DFT results

According to transition-state theory on ωB97M-V//r2SCAN+rVV10, the reaction APTES → SiC9H23NO3(H)* (in which the surface's O-H bond parts, with what it took from the surface in brackets; APTES = (3-aminopropyl)triethoxysilane) on amorphous SiO2 surface bearing 4.1 OH groups per nm² (A = 1.45 nm², P = 10 Pa) (remark: r2SCAN+rVV10 missed its lab check on sticking probabilities; no saddle was found; one patch of a glass that a learned potential made; the product can fall back, so it assumes a further step that takes 1 s; the slab has a lower form) has a log10 of the net rate per site in s⁻¹, ignoring competing reactions (150 °C) of 3.4, a log10 of the net rate per site in s⁻¹, ignoring competing reactions (250 °C) of -0.6, a log10 of the net rate per site in s⁻¹, ignoring competing reactions (350 °C) of -3.4 and a log10 of the net rate per site in s⁻¹, ignoring competing reactions (450 °C) of -5.4.